When interstitial H near the interface of Al2O3 on As-terminated In0.5Ga0.5As(001) (0.3 Å into the amorphous Al2O3 from interface 2, the lower As-terminated (001) face of In0.5Ga0.5As against Al2O3, bonded to 1 O at charge +1, bonded to 2 Al at charge -1) is calculated with r²SCAN (remark: one site in one model; a metastable level in HSE06; includes a wider rearrangement of the stack; the H stays a proton, with its electrons on the stack's own atoms; its depth differs with its charge; the same calculation in HSE06 missed its lab check), the transition level above valence band of In0.5Ga0.5As (0/-1) is 0.00 eV.